B2GP-PLYP-D3(BJ)//ωB97X-D3(BJ) gives gaseous ZrH2 (name: zirconium dihydride) (remark: not checked against measurements; spin-contaminated) a vertical electron affinity of 0.50 eV, an adiabatic electron affinity of 0.58 eV and an anion vertical detachment energy of 0.62 eV. CCSD(T)//ωB97X-D3(BJ) gives gaseous SnHI3 (name: hydridotriiodotin) (remark: not checked against measurements; probably a little low, as the bonds to iodine come out too short) a vertical electron affinity of 1.03 eV and an anion vertical detachment energy of 2.81 eV. CCSD(T)//ωB97X-D3(BJ) predicts that gaseous SiOFBr (name: bromofluorooxosilicon) (remark: not checked against measurements) has a vertical electron affinity of 0.48 eV, an adiabatic electron affinity of 1.75 eV and an anion vertical detachment energy of 2.96 eV. PBE0-D3(BJ)//ωB97X-D3(BJ) predicts that gaseous BiI2 (name: bismuth diiodide) (remark: not checked against measurements; probably a little low, as the bonds to iodine come out too short) has a vertical electron affinity of 2.07 eV and an anion vertical detachment energy of 3.35 eV. ωB97M-V//ωB97X-D3(BJ) gives gaseous BiF4 (name: bismuth tetrafluoride) (remark: not checked against measurements) a vertical electron affinity of 4.52 eV, an adiabatic electron affinity of 5.36 eV and an anion vertical detachment energy of 5.86 eV. r2SCAN-D4//ωB97X-D3(BJ) gives gaseous SiS (name: silicon monosulfide) (remark: not checked against measurements) a vertical electron affinity of 0.52 eV, an adiabatic electron affinity of 0.69 eV and an anion vertical detachment energy of 0.75 eV. PBE0-D3(BJ)//ωB97X-D3(BJ) gives gaseous IrO3 (name: iridium trioxide) (remark: not checked against measurements) a vertical electron affinity of 3.00 eV and an adiabatic electron affinity of 3.22 eV. B2GP-PLYP-D3(BJ)//ωB97X-D3(BJ) gives gaseous Nb(OEt)2 (name: diethoxoniobium) (remark: not checked against measurements; spin-contaminated) a vertical electron affinity of 0.35 eV, an adiabatic electron affinity of 0.40 eV and an anion vertical detachment energy of 0.42 eV. r2SCAN-D4//ωB97X-D3(BJ) gives gaseous NiCp (name: (cyclopentadienyl)nickel) (remark: not checked against measurements) a vertical electron affinity of 0.89 eV. PBE0-D3(BJ)//ωB97X-D3(BJ) gives gaseous Ta(NMe2) (name: (dimethylamido)tantalum) (remark: not checked against measurements) a vertical electron affinity of 0.21 eV, an adiabatic electron affinity of 0.27 eV and an anion vertical detachment energy of 0.34 eV. r2SCAN-D4//ωB97X-D3(BJ) predicts that gaseous WO2I (name: iododioxotungsten) (remark: not checked against measurements; probably a little low, as the bonds to iodine come out too short) has a vertical electron affinity of 2.16 eV and an anion vertical detachment energy of 2.51 eV. CCSD(T)//ωB97X-D3(BJ) gives gaseous TiCl2I (name: dichloroiodotitanium) (remark: not checked against measurements; probably a little low, as the bonds to iodine come out too short) a vertical electron affinity of 1.80 eV and an anion vertical detachment energy of 2.56 eV. ωB97M-V//ωB97X-D3(BJ) predicts that gaseous Ru(allyl)(CO) (name: (allyl)(carbonyl)ruthenium) (remark: not checked against measurements; spin-contaminated) has a vertical electron affinity of 0.70 eV. r2SCAN-D4//ωB97X-D3(BJ) gives gaseous YI (name: yttrium monoiodide) (remark: not checked against measurements; probably a little low, as the bonds to iodine come out too short) a vertical electron affinity of 1.07 eV and an anion vertical detachment energy of 1.27 eV. ωB97M-V//ωB97X-D3(BJ) gives gaseous Mo(CO)(PF3) (name: carbonyl(trifluorophosphine)molybdenum) (remark: not checked against measurements; a ground state's spin is unsure; spin-contaminated) a vertical electron affinity of 1.12 eV. ωB97M-V//ωB97X-D3(BJ) predicts that gaseous AlH3 (name: aluminium trihydride) (remark: not checked against measurements) has a vertical electron affinity of 0.10 eV, an adiabatic electron affinity of 0.25 eV and an anion vertical detachment energy of 0.82 eV.